DFT results

Formula  Case  Theory  Remark  Reaction barrier measured from the adsorbed initial state [eV]  TS energy relative to isolated reactants [eV]  Back-reaction barrier [eV]  Effective activation energy Ea,eff (greatest rise from any state to any later state) [eV]
amorphous SiO2 with a surface OH concentration of 4.1 × 10¹⁴ cm⁻²  etch step (*O)3SiF + ClF3(g) → (*O)2SiF2 + *OClF2 (ClF3 breaking the Si-O back bond), at the Si that starts bonded to F at 1.59, O at 1.60, O at 1.61 and O at 1.63 Å, whose 1.63 Å bond breaks, 1.45 nm² cell  RPBE//r2SCAN+rVV10  r2SCAN+rVV10 missed its lab check on barriers; a lower path may exist; one patch of a glass that a learned potential made; one site of one small amorphous model; the reference surface relaxed to a lower form; the surface is metastable, as it has a lower form  0.93  1.26  1.92  1.26